DFT results

Task: estimate the rev-vdW-DF2 result for the reaction Ta((CH3)3CN)(N(CH3)2)* → Ta(N(CH3)2)* + (CH3)3CN* on Al-terminated Al3Ta(110).
Answer: tantalum-nitrogen distance in the activated complex (bond being broken) 3.40 angstrom, magnitude of the TS imaginary frequency with the slab atoms held fixed 55 1/cm, net QTAIM charge on the adsorbate in the transition state -1.63 e and ΔE_ZPE‡ for the forward reaction -0.05 eV

Q: What does rev-vdW-DF2 give for Ta(NH)F4* → TaF4* + NH* on the N-terminated ε-TaN(10-11) surface?
A: The tantalum-nitrogen distance in the activated complex (bond being broken) is 2.59 angstrom, the magnitude of the TS imaginary frequency with the slab atoms held fixed is 167 1/cm, the net QTAIM charge on the adsorbate in the transition state is -1.25 e and the ΔE_ZPE‡ for the forward reaction is -0.08 eV.

Task: estimate the rev-vdW-DF2 result for the reaction Ta((CH3)3CN)(N(CH3)2)2* → Ta(N(CH3)2)2* + (CH3)3CN* on Si-terminated TaSi2(10-12).
Answer: tantalum-nitrogen distance in the activated complex (bond being broken) 3.73 angstrom, magnitude of the TS imaginary frequency with the slab atoms held fixed 51 1/cm, net QTAIM charge on the adsorbate in the transition state -1.03 e and ΔE_ZPE‡ for the forward reaction -0.04 eV